MgZn<sub>2</sub>F<sub>6</sub> (P4<sub>2</sub>/mnm, no. 136)
functional: r2SCAN
centroid of the Mg-projected phonon DOS: 344 cm-1
centroid of the Zn-projected phonon DOS: 191 cm-1
centroid of the F-projected phonon DOS: 298 cm-1